* t-ZrO2: AM05 VRH shear modulus G 79.99 GPa, Hill-averaged Young's modulus 211.6 GPa, C11 378.4 GPa, C12 219.8 GPa, C13 73.97 GPa [experiment: Young's modulus 200 GPa (TZP ceramic); ZrO2 (monoclinic, P21/c): shear modulus 97 GPa (polycrystal, extrapolated to zero porosity)]
* WMoPt3Al7 (space group P312), -1.5% biaxial strain in the (11-20) plane: DFT-r2SCAN mean atomic volume 14.8 A^3/atom